Simulation summary

With rev-vdW-DF2//r2SCAN+rVV10, we obtain for the reaction O-H* + SiMe(OMe)3 + H2O → O-SiMe(OMe)2* + MeOH + H2O (first ligand exchange) on low-cristobalite SiO₂(101) carrying 4.9 single (Q³) SiOH groups per 100 Å² (1.63 nm² cell) (remark: not checked against measurements) a co-adsorption energy of both molecules before reaction, negative if bound of -1.72 eV, a net energy change from isolated reactants to isolated products of -0.49 eV, a net energy change from isolated reactants to isolated products at the most favorable site examined of -0.78 eV, a reaction energy ΔEr before product desorption, referenced to the separated reactants of -1.65 eV and a desorption energy of both gaseous products of 1.16 eV. With HSE06-D3(BJ)//r2SCAN+rVV10 with a CCSD(T) cluster correction, we obtain for the etch step (*N)2(*NH)GeF + HF(g) + H2O(g) → (*N)2GeF2···*NH2 + H2O(g) (HF adding across the Ge-N back bond (to *NH), with H2O as the proton's relay; Ge in place of the reacting Si atom) on β-Si₃N₄(0001) with NH₂ and NH coverages of 6.0 and 6.0 nm⁻² (1.50 nm² cell) (remark: not checked against measurements; a proton is already shared or passed in the adsorbed state) a co-adsorption energy of the two reactant molecules (negative if bound) of -1.04 eV.